First-principles data

Task: estimate the PBEsol ΔSCF on r2SCAN+rVV10 geometries result for an O atom (in C4H10InO3; bonded to O and C) of the adsorbed product of the step O-InEt2* + O3 → O-InEt(OOOEt)* (earlier: InEt3 binds at O-H and loses Et as C2H6) on α-cristobalite SiO2 (101) with silanol number αOH = 4.9 nm⁻² (single silanols) (adsorbate coverage of 0.61 per nm²) (remark: its lab check passed, but had no case like this; the product may have lower forms).
Answer: O 1s BE (vs. E_vac of the adsorbate-free surface, one-point calibration to experiment) 539.38 eV and ΔEB(O 1s) relative to the substrate line 1.44 eV